With rev-vdW-DF2//r²SCAN+rVV10, we obtain for the reaction O-H* + Si(nPr)Cl3 → O-Si(nPr)Cl2* + HCl (Si(nPr)Cl3 = trichloro(propyl)silane) on amorphous SiO2 with 4.1 OH/nm² (slab cell with a surface area of 1.45 nm²) (remark: r2SCAN+rVV10 missed its lab check on barriers; one patch of a glass that a learned potential made; the slab has a lower form) an activation barrier relative to the adsorbed state of 1.29 eV and a transition-state level, with the zero of energy at the separated reactants of 0.51 eV.